DFT results

According to r²SCAN, dissolved Al in RuTi [Pm-3m] (rich limits set by the pure elements or spontaneous vacancies, ignoring other compounds) (remark: this method missed its lab check; this route is in doubt) has an equilibrium Ea for Ru-vacancy-assisted diffusion from the ground-state site, Ru-rich of 10.33 eV, a Q (V_Ti mechanism, equilibrium, Ru-rich, from the most stable site) of 5.03 eV, a Q (V_Ru mechanism, equilibrium, Ti-rich, from the most stable site) of 5.49 eV and an equilibrium Ea for Ti-vacancy-assisted diffusion from the ground-state site, Ti-rich of 6.97 eV.
According to rev-vdW-DF2//r2SCAN+rVV10, the reaction O-H* + MoOCl4 → O-MoOCl3* + HCl at a full inhibitor layer of acetic acid (bound by AcOH + OH* → C2H3O2* + H2O; 3.4 per nm²), less one molecule per cell, on amorphous SiO₂ surface with an OH density of 4.1 nm⁻² (supercell area of 1.45 nm²) (remark: not checked against measurements; one patch of a glass that a learned potential made; the slab has a lower form) has a ΔE‡ relative to the separated reactants of 0.30 eV, a reaction barrier from the adsorbed state of 1.10 eV, a change in transition-state energy due to the inhibitor (inhibited − uninhibited, most favorable site on each) of 0.58 eV, a reaction energy to the adsorbed products, relative to the separated reactants of -0.45 eV and a ΔE, separated reactants → separated products of -0.18 eV.
According to binary-encounter-Bethe (BEB) theory on Hartree-Fock orbitals with an ωB97M-V threshold, gaseous AlMe2(GeH3) (name: (germyl)dimethylaluminium) (remark: not checked against measurements) has a total ionization cross section at an incident electron energy of 10 eV of 0.204 Å², a total ionization cross section at an incident electron energy of 12 eV of 0.800 Å², a total ionization cross section at an incident electron energy of 15 eV of 2.55 Å², a total ionization cross section at an incident electron energy of 20 eV of 6.17 Å², a total ionization cross section at an incident electron energy of 30 eV of 10.7 Å² and a total ionization cross section at an incident electron energy of 50 eV of 13.7 Å².
At the HSE06 on r2SCAN geometries level, an O atom (bonded to 1 In, 2 Ga and 1 Zn; 3.22 Å from the defect) at interstitial H (charge +1; as a hydroxyl; nearest metals In at 2.6 Å, In at 2.6 Å, Zn at 2.8 Å, Ga at 3.0 Å and Ga at 3.0 Å) in amorphous InGaZnO₄ with a low mass density of 5.53 g cm⁻³ (remark: such values missed their lab check; a learned potential made the glass) shows a ¹⁷O quadrupolar coupling constant C_Q of 4.09 MHz.
According to ωB97M-V//ωB97X-D3(BJ), the gas-phase dissociative ionization e⁻ + As(tBu) → As + tBu⁺ + 2 e⁻ (remark: not checked against measurements) has a reaction threshold energy from thermochemistry at 0 K of 8.68 eV.
According to HSE06 (partly with r2SCAN force constants) + T-matrix and Boltzmann transport, a Sb atom occupying a B lattice site (Sb_B) in zincblende BP [F4̄3m] (q = +1, S = 1/2, n_def = 1 × 10²⁰ cm⁻³, no scattering by free electrons or holes) (remark: the same calculation in r2SCAN missed its lab check on dopants that give free carriers; leaves out scattering by the defect's spin or reorientation; from a small supercell, whose images affect the defect strongly) has a LTC at 300 K with the defect modelled solely by its mass difference ΔM of 148 W/m-K and a LTC at 300 K with the defect modelled solely by changes in interatomic force constants of 207 W/m-K.
According to r²SCAN, an In atom (bonded to 5 O; 3.70 Å from the defect) at an O vacancy holding one H (charge +1; as H on metal; the missing O was bonded to 1 In, 1 Ga and 2 Zn; nearest metals Zn at 1.9 Å, Zn at 2.0 Å, Ga at 2.9 Å, Ga at 3.0 Å and In at 3.7 Å) in In-Ga-Zn oxide (amorphous, 4:2:3 metal atomic ratio) (remark: such values missed their lab check, which had only other elements; a learned potential made the glass; includes a lasting rearrangement of the glass) has a QCC C_Q for In-115 of 329 MHz and a quadrupolar asymmetry parameter ηQ of 0.60.
At the RPBE ΔSCF on r2SCAN+rVV10 geometries level, a Si atom (bonded to 2 H, and to 3 Cu of the surface) of intact adsorbed Si3H8 on bare Cu(111) surface (adsorbate coverage of 1.14 per nm²) (remark: its lab check passed, but had no case like this; partly dissociated, with a bond stretched by over 18%) shows an EB(Si 2p3/2) (EF = 0, calibrated to one experimental line) of 99.74 eV.
At the rev-vdW-DF2 level, the reaction Mo(N(CH3)2)4* → Mo(N(CH3)2)3* + N(CH3)2* on Mo(111) (remark: this method missed its lab check) shows a reaction barrier measured from the adsorbed reactant of 0.01 eV and a TS energy vs. gas-phase reactant of -3.57 eV.
According to HSE06 on r2SCAN geometries, an O atom (bonded to 1 In and 3 Zn; 3.24 Å from the defect) at interstitial H (charge +1; as a hydroxyl; nearest metals Zn at 2.2 Å, Zn at 2.5 Å, Zn at 2.5 Å, In at 2.7 Å and Zn at 3.1 Å) in amorphous In-Ga-Zn oxide (In:Ga:Zn = 1:1:2) (remark: such values missed their lab check; a learned potential made the glass) has a ¹⁷O quadrupolar coupling constant C_Q of 1.01 MHz.
According to HSE06 on r2SCAN geometries, an O atom (bonded to 3 In; 2.59 Å from the defect) at interstitial H (charge -1; as a hydroxyl; nearest metals In at 2.6 Å, In at 2.7 Å, In at 2.7 Å, In at 2.8 Å and In at 2.9 Å) in amorphous In2O3 (remark: such values missed their lab check; a learned potential made the glass; it may ionize in a larger cell; metals trap two of the electrons, and in HSE06 such forms are almost never as stable as charge +1) has a ¹⁷O quadrupolar coupling constant C_Q of 5.09 MHz.
According to detailed balance with unit sticking on rev-vdW-DF2, Ta(N(CH₃)₂)5 on Al-terminated Al₃Ta(110) (remark: this method missed its lab check on binding energies) has a log10 of the desorption rate constant in s⁻¹ at 200 °C of 9.7, a log10 of the desorption rate constant in s⁻¹ at 300 °C of 11.2 and a log10 of the desorption rate constant in s⁻¹ at 400 °C of 12.2.
At the optB86b-vdW on r2SCAN geometries level, Si on Ru's site in Ru [P63/mmc] (remark: not checked against measurements) shows a dissolution energy of Si, referenced to bulk Si of -0.44 eV.
According to r2SCAN-D4/SMD//B3LYP-D4, Si-C bond breaking by acid hydrolysis (H₃O⁺, aqueous) in the Si(OSiH₃)₂(OH)-CH₃ cluster model of a low-dielectric-constant organosilicate (3 extra explicit H2O, [etchant] = 1 M, direct, adduct-free alternative to the lowest pathway found) (remark: this method missed its lab check; rough, as a constrained structure stands in for a saddle; probably too high, as the hydronium must stay beside the bond) has an overall free-energy barrier ΔG‡ (25 °C, largest climb from the reactants or any earlier minimum) of 178.6 kJ mol⁻¹.
According to r2SCAN-D4//ωB97X-D3(BJ), cleavage of the BI–Cl bond in gas-phase BClI (remark: not checked against measurements) has a dissociation energy at 0 K of 4.11 eV.
According to r2SCAN+SOC + Boltzmann transport with a constant mean free path, Pd2 Si1 Y1 [Pnma] (r2SCAN-optimized geometry, lattice parameters a > b > c) (remark: not checked against measurements) has an orbital contribution to the transverse MR ratio (3-axis avg., B·λ = 100 T·nm) of 3.5 %, an orbital contribution to the transverse MR ratio (3-axis avg., B·λ = 1000 T·nm) of 77 %, an orbital LMR at B × MFP = 100 T nm (mean of three axes) of 0.92 % and an orbital LMR at B × MFP = 1000 T nm (mean of three axes) of 13 %.